DFT results

Task: estimate the PBEsol result for LiCa4B3N6 [Im-3m].
Answer: theoretical band gap 2.2 eV

Task: estimate the HSEsol result for B2NAs [Pmn2_1, orthorhombic].
Answer: volume 9 Å³/atom

Q: What does HSE06 give for AuCu5As2 [I4/mmm, tetragonal]?
A: The theoretical band gap is 1.6 eV.

Task: estimate the LDA result for chalcopyrite AgInSe2 [I-42d] (-4.5% uniaxial strain along [110]).
Answer: theoretical band gap 0.0 eV
Measurements on unstrained AgInSe2 (I-42d) find a band gap of 1.18 eV.

Task: estimate the PBEsol result for silver aluminum sulfide [P3m1, trigonal].
Answer: formation energy -0.7 eV/atom

Task: estimate the r2SCAN result for LaYCu2S4 [P-3m1].
Answer: theoretical smallest direct gap 2.433 eV

Q: What does r2SCAN+D3(BJ) give for Hf3PtSe8 [P-3m1] (-1.6% biaxial strain in the (0001) plane) (remark: without LO-TO splitting)?
A: The highest zone-center phonon is 243 cm-1.

Task: estimate the PET-OMAD-S (machine-learned potential) result for HgCd2Se2S [Cm, monoclinic].
Answer: bulk modulus 53 GPa